Computed values

Within r2SCAN ΔSCF, a pair made of Hf incorporated on the Y sublattice and Ge incorporated on the Y sublattice in cubic yttria (charge 0, on the Y site with 6 O at 2.28 Å and the Y site with 6 O at 2.25 to 2.33 Å, atom: O with 1 Hf at 2.09 Å and 2 Y at 2.20 to 2.21 Å, 2.1 Å from the defect) (remark: such values missed their lab check) is found to have an O 1s core-level binding energy shift from the defect-free crystal of -0.35 eV, an initial-state O 1s binding-energy shift with respect to the pristine crystal of -0.23 eV and a core-hole screening component of the oxygen 1s XPS chemical shift vs. the defect-free crystal of -0.12 eV. Within harmonic transition-state theory on r2SCAN+rVV10//rev-vdW-DF2, the reaction MoO2I2* → MoOI2* + O* on Mo(321) precovered with 12.6 NH per nm² (1.11 nm² cell) (remark: the same calculation in rev-vdW-DF2 missed its lab check on clean surfaces' barriers; it may split as it lands; the barrier may be too high, as the path starts above the reactants' lowest state; the layer rearranges into a higher form than its reference, and a lower one may exist; may be too fast, as any rise to the separated fragments isn't counted) is found to have a log10 of the forward rate coefficient in s⁻¹ at 200 °C of 0.5, a log10 of the forward rate coefficient in s⁻¹ at 300 °C of 2.5 and a log10 of the forward rate coefficient in s⁻¹ at 400 °C of 3.9. Within HSE06 hybrid DFT, missing oxygen atom in amorphous In-Ga-Sn oxide with In, Ga and Sn in the atomic ratio 4:1:1 (averaged over 5 sites with 3 In neighbours around the O site, EF at the CBM, relative to ½O2) (remark: a learned potential made the glass; not checked against measurements) is found to have a defect formation energy, q = +2 of 1.82 eV. Within LC-ωPBE-D3(BJ)/SMD//B3LYP-D4, the reaction of SiF3(SiH2CH3) with HF in water to give SiH3(CH3) and SiF4 (purely implicit solvation in pure water, undissociated molecules at 1 M) (remark: checked against only a few measurements; the continuum hydrates HF too weakly) is found to have a ΔrG(25 °C) of -114.3 kJ mol⁻¹.